{"formula": "InGaZnO4 (amorphous)", "case": "O vacancy holding one H (charge 0; as H on metal; the missing O was bonded to 1 In, 1 Ga and 1 Zn; nearest metals Ga at 1.6 Å, In at 1.8 Å, Ga at 2.6 Å, Ga at 3.5 Å and Ga at 3.6 Å)", "xc": "DFT-r2SCAN", "remark": "not checked against measurements; a learned potential made the glass; the structure isn't a minimum in HSE06; this form is never the stable one in HSE06", "overall ESR hyperfine broadening from In, Ga and H nuclei (standard deviation σ) [mT]": 217.8, "standard deviation of the complete electron paramagnetic resonance line shape from hyperfine coupling to all indium, gallium and hydrogen nuclei but the single largest contributor [mT]": 13.7, "participation ratio (PR) of the spin density as a fraction of a roughly 170-atom cell": 0.048}